DFT results

ZrCoGe in P4/nmm by PET-OMat-S (machine-learned potential) => shear modulus (Hill average) 86.63 GPa, Young's modulus (Hill average) 218.2 GPa, elastic constant C11 235.1 GPa, elastic constant C12 96.81 GPa, elastic constant C13 110.7 GPa, elastic constant C33 257.7 GPa
Pb2HgS3 in C2/m by DFT (PBEsol) => shear modulus (Hill average) 20.34 GPa, Young's modulus (Hill average) 53.41 GPa, Poisson's ratio (Hill average) 0.313, longitudinal speed of sound in a polycrystal 3.048 km/s, transverse speed of sound in a polycrystal 1.590 km/s, elastic Debye temperature 182.4 K
K2LiAlP2 in Ibam by PET-OMAD-S (machine-learned potential) => shear modulus (Hill average) 21.96 GPa, Young's modulus (Hill average) 52.94 GPa, Poisson's ratio (Hill average) 0.206, longitudinal speed of sound in a polycrystal 5.259 km/s, transverse speed of sound in a polycrystal 3.201 km/s, elastic Debye temperature 373.0 K
RuPt5 in P4/mmm by SevenNet-l3i5 (machine-learned potential) => shear modulus (Hill average) 56.93 GPa, Young's modulus (Hill average) 158.4 GPa, elastic constant C11 363.6 GPa, elastic constant C12 174.4 GPa, elastic constant C13 207.8 GPa, elastic constant C33 289.1 GPa
CaLa3InSnGe4 in Pm by SevenNet-l3i5 (machine-learned potential) => shear modulus (Hill average) 19.81 GPa, Young's modulus (Hill average) 53.09 GPa, highest zone-centre vibration of the computed cell 179.9 cm⁻¹, energy of mixing from La4InSnGe4 and Ca4InSnGe4 in the P4/m structure -3.539 meV/atom, Poisson's ratio (Hill average) 0.340, longitudinal speed of sound in a polycrystal 3.621 km/s
MoWCo3Pt4 in Cm by PET-OMat-S (machine-learned potential) => shear modulus (Hill average) 107.3 GPa, Young's modulus (Hill average) 279.5 GPa, highest zone-centre vibration of the computed cell 226.1 cm⁻¹, energy of mixing from W2Co3Pt4 and Mo2Co3Pt4 in the C2/m structure 0.094 meV/atom, Poisson's ratio (Hill average) 0.303, longitudinal speed of sound in a polycrystal 4.813 km/s
Ga3B4P7 in I-4m2 by PET-OMat-S (machine-learned potential) => shear modulus (Hill average) 79.97 GPa, Young's modulus (Hill average) 194.6 GPa, elastic constant C11 223.2 GPa, elastic constant C12 40.40 GPa, elastic constant C13 71.27 GPa, elastic constant C33 219.5 GPa
Zr2Ag2In3Sn in Fmmm by PET-OMat-S (machine-learned potential) => shear modulus (Hill average) 40.95 GPa, Young's modulus (Hill average) 105.6 GPa, highest zone-centre vibration of the computed cell 202.3 cm⁻¹, energy of mixing from ZrAgIn2 and ZrAgSn2 in the P4/mmm structure -16.48 meV/atom, Poisson's ratio (Hill average) 0.290, longitudinal speed of sound in a polycrystal 4.051 km/s
LaCu2Zn4 in I4/mmm by MACE-MPA-0 (machine-learned potential) => shear modulus (Hill average) 32.30 GPa, Young's modulus (Hill average) 85.00 GPa, elastic constant C11 114.7 GPa, elastic constant C12 64.04 GPa, elastic constant C13 42.21 GPa, elastic constant C33 168.7 GPa
Fe5S4 in I4/m by MACE-MPA-0 (machine-learned potential) => shear modulus (Hill average) 45.52 GPa, Young's modulus (Hill average) 114.4 GPa, elastic constant C11 107.7 GPa, elastic constant C12 56.27 GPa, elastic constant C13 57.67 GPa, elastic constant C33 154.7 GPa
SiTeI in C2/m by rVV10 => shear modulus (Hill average) 10.59 GPa, Young's modulus (Hill average) 27.06 GPa, Poisson's ratio (Hill average) 0.278
InCu7O4 in C2/m by DFT (PBEsol) => shear modulus (Hill average) 6.79 GPa, Young's modulus (Hill average) 19.86 GPa, Poisson's ratio (Hill average) 0.463